Simulation summary

r²SCAN+rVV10, from the optical spectrum gives rhombohedral Ca₂Au₁₀Bi₃ [R3m] a Drude plasma frequency of 2.34 eV.